Calculated properties

formula & symmetry & case & method & remark & result & measured \\
\hline
ThNi2In & Fm-3m & - & DFT (r2SCAN) & - & crystal density 10.43 g/cm^3; energy relative to the most stable decomposition products 129 meV/atom; atomization energy per atom 4.72 eV atom⁻¹; electronic density of states at the Fermi level N(E$_{F}$) 1.02 per eV per atom & - \\
hexagonal CdSe & - & hydrogen interstitial (H$_\text{i}$) & r2SCAN, against HSE06's band edges & - & ΔE$_{form}$(H_i, q = +1) at the VBM 0.65 eV & - \\
tetragonal ordered K$_{0.5}$Li$_{0.5}$F & P4/nmm & - & DFT (r2SCAN) & - & theoretical E$_{gap}$ 7.58 eV & - \\
monoclinic Ag$_{2}$GeTeS$_{2}$ & Cc & neutral silver vacancy (VAg), Ag-rich & r2SCAN+rVV10 & - & formation enthalpy 0.49 eV & - \\
monoclinic Zr$_{6}$Ni$_{2}$N & C2/m & (310) surface plane, no spin & DFT (r2SCAN) & - & work function Φ 3.71 eV & - \\
sinoite (Si$_{2}$ON$_{2}$) & - & cobalt interstitial (Co$_\text{i}$) & r2SCAN, against HSE06's band edges & - & donor energy level below the bottom of the conduction band 2.19 eV; acceptor energy level E$_{A}$ measured from the top of the valence band 4.50 eV; deepest defect transition level, from the nearer of the VBM and CBM 2.19 eV & - \\
monoclinic AgCdAlTe$_{3}$ & Cc & - & HSE06+D3 & - & magnetic moment 0.00 Bohr magnetons per atom & - \\
monoclinic Lu$_{12}$Ta$_{3}$ReO$_{28}$ & C2 & - & DFT (r2SCAN) & the magnetic order is undecided & maximum on-site magnetic moment 0.84 μ_B; saturation magnetic polarisation J$_{s}$ 0.04 T; E(lowest non-FM order) − E(FM) -1 meV per magnetic atom & - \\
rhombohedral TaBSe & R$\bar{3}$m & - & r2SCAN+rVV10 & - & formation energy -0.88 eV atom⁻¹ & - \\
Rb4PrBi(IO3)10 & C2 & - & DFT (r2SCAN) & 4f moments left out & magnetic moment 0.00 Bohr magnetons per atom & - \\
tetragonal Ti$_{2}$Ga$_{3}$ & P4/m & - & DFT (r2SCAN) & - & formation energy -0.51 eV atom⁻¹ & - \\
rhombohedral V$_{3}$Ru$_{4}$Si & R$\bar{3}$m & (11$\bar{2}$3) surface plane & DFT (r2SCAN) & - & work function Φ 4.23 eV & - \\
orthorhombic SrIn$_{2}$Te$_{2}$Se$_{2}$ & F222 & - & r2SCAN+rVV10 & - & crystal density 5.35 g/cm^3; energy relative to the most stable decomposition products 58 meV/atom; atomization energy per atom 3.52 eV atom⁻¹ & - \\
ZnInAlO4 & Cmcm & - & r2SCANh & - & magnetic moment 0.00 Bohr magnetons per atom & - \\
orthorhombic Sr$_{2}$Pb & Pnma & - & DFT (r2SCAN) & - & formation energy -0.72 eV atom⁻¹ & - \\
tetragonal TlLaTiO$_{4}$ & P4/nmm & - & G0W0 from r2SCAN & - & one-shot GW band gap 3.99 eV & - \\
hexagonal Nb$_{2}$AlB$_{6}$ & P6/mmm & (0001) surface plane & DFT (PBEsol) & - & surface energy per unit area 1.50 J m⁻² & - \\
Zn4Ta2O9 & P-3c1 & - & a calculation of effective masses (r2SCAN on HSE06's structure, without spin-orbit coupling) & - & abs(E$_{v}$↑ − E$_{v}$↓) 0.00 eV & - \\
Sc2NbB6 & P6/mmm & (21-31) surface & DFT (r2SCAN) & - & work function Φ 3.65 eV & - \\
monoclinic Tl$_{2}$Au$_{2}$P$_{2}$Se$_{6}$ & C2/m & - & the study of doping limits (r2SCAN, against HSE06's band edges) & - & upper limit of the Fermi level under n-type doping, measured down from the CBM 0.782 eV & - \\
hexagonal BaPt$_{3}$In$_{2}$ & P6/mmm & - & DFT (r2SCAN) & - & theoretical E$_{gap}$ 0.00 eV & - \\
CaCe2P3 & P-3m1 & - & DFT (r2SCAN) & - & B$_{0}$ 70 GPa & - \\
tetragonal CeB$_{2}$C$_{2}$ & P4/mbm & - & DFT (r2SCAN) & - & formation energy -0.52 eV atom⁻¹ & - \\
monoclinic TiNb$_{2}$C$_{3}$ & C2/m & (131) surface plane & DFT (r2SCAN) & - & surface energy per unit area 1.65 J m⁻² & - \\
NbCoSn half-Heusler & - & - & DFT (r2SCAN) & - & formation energy -0.30 eV atom⁻¹ & - \\
monoclinic Cu$_{2}$GaTe$_{3}$ & Cc & - & hybrid DFT (HSE06) & - & theoretical E$_{gap}$ 0.00 eV & - \\
monoclinic RbInO & C2/m & - & r2SCAN+rVV10 & - & crystal density 4.91 g/cm^3; energy relative to the most stable decomposition products 19 meV/atom; atomization energy per atom 3.38 eV atom⁻¹ & - \\
trigonal Ba$_{6}$PtAu & P$\bar{3}$1c & - & DFT (r2SCAN) & - & V/N 52.0 Å³/atom & - \\
YCo2Si2 & I4/mmm & - & r2SCAN with the RPA's correction & - & mean formation energy of a set of vacancies (RPA-corrected) 2.38 eV & - \\
PaFeSb2 & P4/nmm & - & r2SCAN+rVV10 & - & formation energy -0.41 eV atom⁻¹ & - \\
β-SnSe & Cmcm & - & QSGW & - & QSGW direct band gap 0.98 eV & SnSe (orthorhombic, Pnma): smallest direct gap = 1.2 eV (300 K) \\
tetragonal Tl$_{2}$PbBi & P4mm & - & DFT (PBEsol) & - & V/N 30.0 Å³/atom & - \\